Computed values

Q: What does r2SCAN give for an O atom (bonded to 2 In and 2 Zn; 3.28 Å from the defect) at interstitial H (charge +1; as a hydroxyl; nearest metals Ga at 2.4 Å, Zn at 2.5 Å, Zn at 2.6 Å, In at 2.9 Å and Zn at 2.9 Å) in a-InGaZnO₄ (cooling rate 270 K/ps) (remark: such values missed their lab check; a learned potential made the glass; includes a lasting rearrangement of the glass)?
A: The C_Q (e²qQ/h) of ¹⁷O is -1.52 MHz and the quadrupolar asymmetry parameter η_Q is 0.55.